According to DFT (r2SCAN), CdAg2K2 in R-3m, rhombohedral has a mass density of 3.37 g/cm³, an E_hull (compound itself excluded from the hull) of 10 meV/atom, a cohesive energy of the solid of 1.73 eV/atom and a total DOS at the Fermi energy of 0.46 per eV per atom.
According to DFT (r2SCAN), SnLi2GeO4 in Cm, monoclinic has a mass density of 4.59 g/cm³ and a cohesive energy of the solid of 4.57 eV/atom.
At the DFT (PBEsol) level, Mg3Ge in Fm-3m shows a mass density of 2.93 g/cm³ and a total DOS at the Fermi energy of 0.38 per eV per atom.
At the rev-vdW-DF2 level, RbAsS2 in Cc, monoclinic shows a mass density of 3.00 g/cm³ and an E_hull (compound itself excluded from the hull) of 30 meV/atom.